DFT results

When the PtSbSe(111) surface in P2$_{1}$3, No. 198 (half a layer of Se termination above Sb and, on the other side, half a layer of Se termination above 3 Sb) is calculated with DFT-r2SCAN, the mean specific surface energy is 0.76 J m-2 and the half the trace of the mean surface stress tensor (tensile positive) is 1.8 N/m.

When a Si$_\text{P}$ center in PRhSb in P2$_{1}$/c, No. 14 (in the growth that favours it most) is calculated with r²SCAN with HSE06 band edges, the charge-state 0 formation energy (E$_{F}$ at the VB maximum) is 1.08 eV and the charge-state -1 formation energy (E$_{F}$ at the VB maximum) is 1.08 eV.

We ran PBE0 on C$_\text{O}$–Cu$_\text{i}$ in corundum (alumina) (remark: the host may rearrange around C_O–Cu_i(+3); a level of C_O–Cu_i may be missing) and found that its transition level ε(1+/3+) measured from the VBM is 2.80 eV.

We ran DFT-r2SCAN on the lanthanum silver oxysulfide(001) surface in P4/nmm, No. 129 (half a layer of Ag termination above S) and found that its position of filled surface states above the valence band edge is 0.25 eV and its directionally averaged tensile surface stress is -0.8 N/m.

When a N$_\text{i}$ center in Ca$_{5}$N$_{6}$Si$_{2}$ in C2/m, No. 12 is calculated with r²SCAN with HSE06 band edges (remark: further charges may be stable), the 0–0 transition energy for electron capture starting from charge state 0 is 2.10 eV, the E$_{rel}$ (e⁻ capture at q = 0) is 0.97 eV, the mean energy of the phonons coupled to electron capture by a center of charge 0 is 79 meV, the lower-bound Huang-Rhys factor for capture of an electron by the defect with charge 0 is 12.2, the classical barrier height E$_{b}$ for radiationless electron capture at defect charge 0 is 0.33 eV and the vertical emission energy for radiative electron capture by the 0 state is 1.14 eV.

When the filled skutterudite Fe$_{4}$P$_{12}$U(310) surface (P termination above 2 P and 2 P, from the bulk band edges) is calculated with DFT-r2SCAN, the conduction band minimum below the vacuum level is 4.47 eV.

When the (010) surface of Ba4Sb2SiSe11 in Cmc21 (ending in Se over Se and, on the other side, ending in Si over 2 Se and Se) is calculated with r²SCAN+rVV10, the mean specific surface energy is 0.49 J m-2 and the half the trace of the mean surface stress tensor (tensile positive) is 0.5 N/m.

When the terbium vacancy in CuTb3SiSe7 in No. 173 is calculated with DFT-HSE06 (remark: 4f levels left out), the transition level ε(3−/2−) measured from the VBM is 0.87 eV and the transition level ε(3−/2−) measured down from the CBM is 1.48 eV.

When the Aurivillius-phase Bi$_{2}$O$_{9}$W$_{2}$(010) surface in Pbcn, No. 60 (2 O termination above 4 O) is calculated with DFT-r2SCAN, the Δz of surface O (positive away from the slab center) is -0.02 Å.

When the (001) surface of NaCuF3 in P21/c (ending in Na over F, from the bulk band edges) is calculated with DFT-r2SCAN, the conduction band minimum below the vacuum level is 4.09 eV.

We ran r²SCAN with HSE06 band edges on V on Cu's site in SrCuAs in P63/mmc (in the growth that favours it most) (remark: further charges may be stable) and found that its defect formation energy at mid-gap is 1.50 eV.

We ran DFT-r2SCAN on the (100) surface of CaCu4In in F-43m (ending in half a plane of Ca over 2 Cu) and found that its E$_{surf}$ is 1.22 J m-2.